{"compound": "GaAlSb2", "space_group": "P-4m2", "system": "Pd on Ga's site, an ordered alloy", "method": "r2SCAN+rVV10", "Pd–Sb nearest-neighbour bond length for charge 0 [Å]": 2.58, "Pd displacement from the ideal lattice site, charge state 0 [Å]": 0.09, "Pd–Sb nearest-neighbour bond length for charge -2 [Å]": 2.58, "Pd displacement from the ideal lattice site, charge state -2 [Å]": 0.03}